First-principles data

intermediate minimum on the potential energy surface for the gas-phase ligand exchange HfI$_4$ + BCl$_3$ → HfClI$_3$ + BCl$_2$I, total spin 0, having both the existing and the new bonds
functional: r2SCAN-D4//ωB97X-D3(BJ)
remark: not checked against measurements
enthalpy at 298 K relative to the separated reactants: 14.3 kJ/mol

the reactant complex of the gas-phase protolysis MoCl4F + HF → MoCl3F2 + HCl, doublet
functional: ωB97M-V//ωB97X-D3(BJ)
remark: not checked against measurements
enthalpy at 298 K relative to the separated reactants: -21.5 kJ/mol

an intermediate of the gas-phase ligand exchange CoCl2 + Zn(C2H5)2 → Co(C2H5)Cl + Zn(C2H5)Cl, quartet, with both the old and the new bonds
functional: PBE0-D3(BJ)//ωB97X-D3(BJ)
remark: not checked against measurements
enthalpy at 298 K relative to the separated reactants: -93.9 kJ/mol

product-side complex in the gas-phase protolytic ligand exchange Ta(CH$_3$O)$_4$(OH) + H$_2$O → Ta(CH$_3$O)$_3$(OH)$_2$ + CH$_3$OH, spin singlet
functional: PW6B95-D3(BJ)//ωB97X-D3(BJ)
remark: not checked against measurements
enthalpy at 298 K relative to the separated reactants: -38.9 kJ/mol

reactant complex of the gas-phase abstraction Ir(cod)Cp + OH → Ir(cyclo[CH2CH2CHCHCH2CHCHCH])Cp + H2O, doublet; cod: 1,5-cyclooctadiene
functional: ωB97M-V//ωB97X-D3(BJ)
remark: not checked against measurements
enthalpy at 298 K relative to the separated reactants: -54.4 kJ/mol

reactant complex of the gas-phase reaction Ru(acac)2(CO) + C6H5OH → RuH(OC6H5)(acac)2(CO), singlet; second reactant: a molecular model of a phenolic hydroxyl; surface modeled: an oxidised carbon mask, or a resist; acac: acetylacetonate
functional: PW6B95-D3(BJ)//ωB97X-D3(BJ)
remark: not checked against measurements
enthalpy at 298 K relative to the separated reactants: -71.9 kJ/mol

reactant complex of the gas-phase ligand exchange TaH3Cp2 + Al(CH3)3 → TaH2(CH3)Cp2 + AlH(CH3)2, spin singlet
functional: ωB97M-V//ωB97X-D3(BJ)
remark: not checked against measurements
enthalpy at 298 K relative to the separated reactants: -71.4 kJ/mol

intermediate of the gas-phase oxidative addition IrCp + CH4 → IrH(CH3)Cp, multiplicity = 3, bonds present: both old and new
functional: PW6B95-D3(BJ)//ωB97X-D3(BJ)
remark: not checked against measurements; strong spin-orbit coupling is left out
enthalpy at 298 K relative to the separated reactants: -75.6 kJ/mol

the product complex of the gas-phase ligand exchange Co(acac)2 + AlH(CH3)2 → CoH(acac) + Al(acac)(CH3)2, quartet; acac: acetylacetonate
functional: PBE0-D3(BJ)//ωB97X-D3(BJ)
remark: not checked against measurements
enthalpy at 298 K relative to the separated reactants: -131.4 kJ/mol

reactant complex of the gas-phase ligand exchange ScCp2Cl + Al(CH3)3 → Sc(CH3)CpCl + Al(CH3)2Cp, spin singlet
functional: PW6B95-D3(BJ)//ωB97X-D3(BJ)
remark: not checked against measurements
enthalpy at 298 K relative to the separated reactants: -120.7 kJ/mol

the reactant complex of the gas-phase insertion MoI4 + SiF2 → Mo(SiF2I)I3, triplet
functional: PBE0-D3(BJ)//ωB97X-D3(BJ)
remark: not checked against measurements
enthalpy at 298 K relative to the separated reactants: -18.8 kJ/mol

intermediate minimum on the potential energy surface for the gas-phase ligand exchange RuOF$_4$ + AlI$_3$ → RuOF$_3$I + AlFI$_2$, total spin 0, having both the existing and the new bonds
functional: r2SCAN-D4//ωB97X-D3(BJ)
remark: not checked against measurements
enthalpy at 298 K relative to the separated reactants: -142.3 kJ/mol